Ca₂Pd₃CuSi₄ in P4̄m2 by r2SCAN meta-GGA → electrons per atom (filled shells, Pd 4d) 9.3, band centre from the Fermi level (filled shells, Pd 4d) -4.21 eV, electrons per atom (filled shells, Cu 3d) 9.7, band centre from the Fermi level (filled shells, Cu 3d) -3.51 eV, electrons per atom (filled shells, Si 3p) 3.1, band centre from the Fermi level (filled shells, Si 3p) -3.30 eV
Sr₂LaIn₂Sb₄ in C2/m by r2SCAN+rVV10 → volume 32.6 Å³ per atom
ScTa₃Mn₈ in Cm by r2SCAN meta-GGA → site moments (Sc) -0.09 μB
Sr₂Ni₃CuAs₄ in P4̄m2 by r2SCAN meta-GGA → resistivity times mean free path along worst axis 27.9 ×10⁻¹⁶ Ω m²
AgZr2(PO4)3 in R-3c by r2SCAN meta-GGA → hole mass (in the ab plane) 6.8 m_e, hole mass (along c) 2.8 m_e
FrAg2Br3 in Cmcm by HSE06 hybrid DFT → theoretical least direct gap 3.17 eV, theoretical band gap with spin-orbit coupling 3.06 eV, theoretical least direct gap with spin-orbit coupling 3.06 eV
Hf2Co2Al in Cmmm by r2SCAN meta-GGA → volume 16.2 Å³ per atom
Cs₂RbBiF₆ in Fm3̄m by r2SCAN meta-GGA → mean Bader charge (Cs) 0.93 e, mean Bader charge (Rb) 0.90 e, mean Bader charge (Bi) 2.20 e, mean Bader charge (F) -0.83 e
Ni8Ge2Sb in C2/m by r2SCAN meta-GGA → mean Bader basin volume (Ni) 11.2 Å³, mean Bader basin volume (Ge) 12.7 Å³, mean Bader basin volume (Sb) 16.9 Å³
Y₃OsO₇ in C222₁ by r2SCAN meta-GGA → energy above hull 0.0 meV/atom, cohesive energy 6.73 eV/atom, density 6.62 g/cm³, formation energy with spin-orbit coupling -3.065 eV/atom
SrCa₂Zn₃ in P4/mmm by r2SCAN meta-GGA → interband ε2 (3 eV) 5.0, interband ε2 (5 eV) 4.2
VS in P6̄m2 by r2SCAN meta-GGA → reflectance (450 nm) 57 %, reflectance (550 nm) 49 %, reflectance (633 nm) 51 %, reflectance (650 nm) 51 %
CsYTiSe₄ in P2₁/m by r2SCAN+rVV10 shifted to the HSE06 gap → refractive index at long wavelengths 2.41, electronic permittivity 5.80, refractive index at 589 nm 2.65, birefringence at long wavelengths 0.127, birefringence at 589 nm 0.199, onset of direct absorption at 1 per μm 2.68 eV
Ca₂Mn₃CuGe₄ in P4̄m2 by HSE06 hybrid DFT → theoretical band gap 0.00 eV
Sc₅InGa₂ in I4/mcm by r2SCAN meta-GGA → field gradient Vzz (In) 2.06 ×10²¹ V/m², field gradient's asymmetry (In) 0.00, quadrupole coupling size (In) 38.5 MHz, highest NQR line (In) 6.42 MHz, field gradient Vzz (Ga) 4.51 ×10²¹ V/m², field gradient's asymmetry (Ga) 0.47
MgRuAl₄ in Pmma by r2SCAN meta-GGA → mean interband ε2 from 800 to 2500 nm 23